First-principles data

Crystal  Symmetry  System  Theory  Remark  Result  lab value
ordered Hf₀.₅Ti₀.₅O₂(100) slab  C2/m  15.1 Å thick film  PBEsol  -  average nearest-neighbour interatomic distance 1.941 Å; film thickness measured between the outermost atomic centers 13.52 Å; smallest interatomic separation 1.876 Å  -
CuAu-ordered AlGaN2  P-4m2  -  LDA  -  volume per atom 10.6 Å^3/atom  -
NbSi₇C₈  P3m1  -  SCAN  -  density of states within about 0.4 eV of the Fermi energy 0.110 states/eV per atom  -
CdZnHg₄Te₆  C2  -  PBEsol  -  ρ_calc 8.236 g/cm^3; average nearest-neighbour interatomic distance 2.709 Å; a-axis length 21.32 Å; cell parameter along the b axis 4.560 Å; cell parameter along the c axis 7.641 Å; β angle of the conventional unit cell 108.7 degrees  -
ordered Ge₀.₅Si₀.₅O₂(001) slab  P2/c  4.7 Å thick film  PBEsol  doubtful: it includes the strain energy of another functional's geometry  surface energy 1.40 J m⁻²  -
Tl2FeGeTe4  I-42m  -  PBEsol  -  formation energy per atom -0.06 eV atom⁻¹  -
NiPdCo₂(110) slab  Pmmm  8.3 Å thick film  PBEsol  -  density of states within about 0.2 eV of the Fermi energy 1.223 states/eV per atom; spin polarization P close to the Fermi level -75.65 %; largest local spin magnetic moment μ_spin 1.863 μB  -
copper  -  (001) thin film, about 7 Å thick, with cobalt in place of the outermost copper  r²SCAN  -  net magnetic moment μ 0.95 μB/atom  -
NaCoOTe  R3m  -  PBEsol  -  calculated electronic band gap 0.00 eV  -
NiPdGeSi  -  (100) thin film, roughly 8 angstroms thick, using the ordered phase's crystallographic axes, outermost germanium atoms replaced by zirconium  r²SCAN  -  density of states within about 0.2 eV of the Fermi energy 0.265 states/eV per atom  -
PdPt  C2/m  -  PBE  -  smallest interatomic separation 2.771 Å  -
indium sulfide  P6₁  Ga incorporated on the In sublattice (Ga_In) (5-fold site), 1/12 substitution  PBEsol  -  substitutional energy -0.05 eV  -
BiCuSeO  P4/nmm  -  LDA  -  volume per atom 16.4 Å^3/atom  -
PtSeTe(11-20) slab  P3m1  7.8 Å thick film  r²SCAN  doubtful: it includes the strain energy of another functional's geometry  surface energy 0.92 J m⁻²  -
AlGa₂P₂Sb  P3m1  Ge incorporated on the P sublattice (Ge_P) (next to 1 Al and 3 Ga), 1/8 substitution  MACE-MPA-0+D3(BJ) (machine-learned potential)  -  substitutional energy 1.06 eV  -
Al₄AsP₂Sb  Pmm2  -  PBE  -  ρ_calc 3.223 g/cm^3; average nearest-neighbour interatomic distance 2.453 Å; a-axis length 4.057 Å; cell parameter along the b axis 8.123 Å; cell parameter along the c axis 5.732 Å; average distance from As to its 4 nearest neighbors 2.471 Å  -
carbon dioxide  P3₁21  B incorporated on the C sublattice (B_C), 1/9 substitution  PW91  doubtful: it includes the strain energy of another functional's geometry  substitutional energy -3.25 eV  -
Ga₃InP₂As₂  P1  -  PBEsol  -  volume per atom 22.6 Å^3/atom  -
ordered CuBr₀.₅Cl₀.₅  Cm  -  PET-OMAD-S (machine-learned potential)  -  formation energy per atom -0.35 eV atom⁻¹  -
D019 YAl3  P63/mmc  Ga substituting for Al, 1 in 18  PBEsol  -  a-axis length 6.221 Å; cell parameter along the c axis 4.570 Å; ⟨d⟩ from the doped site to its 12 NNs 2.993 Å; lattice volume change on a per-atom basis -0.172 %  -
diamond cubic silicon(111) slab  -  12.6-Å-thick slab passivated with hydrogen  HSE06  -  calculated electronic band gap 1.65 eV  bulk Si (cubic, Fd-3m): band gap = 1.11 eV
Ge₃C(11-20) slab  P3m1  8.9 Å thick film  PBE+D3  doubtful: it includes the strain energy of another functional's geometry  surface energy 0.46 J m⁻²  -
ordered Sn₀.₅Ge₀.₅  P4/nmm  As incorporated on the Ge sublattice (As_Ge), 1/16 substitution  PBE  doubtful  substitutional energy -0.12 eV  -
HfZrC2  R-3m  (10-10) surface, 3.8 Å film  PBE  -  calculated E_g (direct) 0.521 eV  -
AlInO₃  R32  -  MACE-MPA-0+D3(BJ) (machine-learned potential)  -  second-order elastic constant C44 84.21 GPa; maximum zone-centre vibrational frequency of the computational cell 671.9 cm⁻¹; polycrystalline Poisson's ratio ν (Hill average) 0.300; isotropic aggregate V_P 7.283 km s⁻¹; transverse sound velocity v_t of the polycrystalline aggregate 3.892 km s⁻¹; Debye temperature Θ_D from the average sound velocity 588.3 K  -
Hf₅C₃N₂  C2/m  S incorporated on the C sublattice (S_C) (site 1 of 2), 1/9 substitution  r²SCAN  -  density of states within about 0.4 eV of the Fermi energy 0.214 states/eV per atom  -
In₃PAs₂(110) slab  C222₁  17.1 Å thick film  LDA  doubtful: it includes the strain energy of another functional's geometry  surface energy 0.90 J m⁻²  -
Pb₃S₂Se(110) slab  I4/mmm  9.1 Å thick film  PBEsol  doubtful: it includes the strain energy of another functional's geometry  surface energy 0.32 J m⁻²  -
NbTiCN  P-6m2  Mn incorporated on the Ti sublattice (Mn_Ti) (next to 5 N), 16.7% Mn-doped  PBEsol  doubtful  net spin magnetic moment per cell 3.004 μB  -
FeB-type titanium monosilicide  Pnma  -  PW91  -  density of states within about 0.4 eV of the Fermi energy 0.406 states/eV per atom  -
CuNiCo(010) slab  Imm2  3.5 Å thick film  PBE  -  electron work function 4.49 eV  -
4H-tin disulfide  -  two-dimensional structure, 3 ML  PBE+D3(BJ)  -  average nearest-neighbour interatomic distance 2.580 Å; thickness d from the bottommost to the topmost atom 14.67 Å; mean layer spacing 5.853 Å  -